DFT results

AcO4N in P-62c, hexagonal | DFT (r2SCAN) | volume: 14.1 Å³/atom
MgInO4B warwickite | DFT (r2SCAN) | volume: 10.7 Å³/atom